Calculated properties

With r2SCAN+rVV10+SOC, we obtain for a neutral bismuth-site vacancy in trigonal Y6PdBi2 intermetallic in P31m, #157 (calculated in a cell of 27 atoms) a density of states within about 0.4 eV of the Fermi energy of 1.187 states/eV per atom.